First-principles data

## tetragonal LaBi2O4Br (P4/mmm, no. 123), -0.8% uniaxial strain along [100]
r2SCAN meta-GGA results
ΔE vs. the undeformed cell: 0.438 meV per atom
applied uniaxial stress (σ > 0 for tension): -0.940 GPa